reduced-density amorphous InGaZnO4 (ρ = 4.75 g cm⁻³), O atom (bonded to 1 In and 3 Zn; to 1 In and 2 Zn without the defect; 3.93 Å from the defect) at an O vacancy (charge +2; the missing O was bonded to 1 In, 1 Ga and 2 Zn; nearest metals Zn at 2.0 Å, Ga at 2.1 Å, Zn at 2.1 Å, In at 2.9 Å and Zn at 3.1 Å)
functional: DFT (r2SCAN)
remark: such values missed their lab check; a learned potential made the glass
C_Q(¹⁷O): -3.02 MHz
electric field gradient asymmetry parameter: 0.20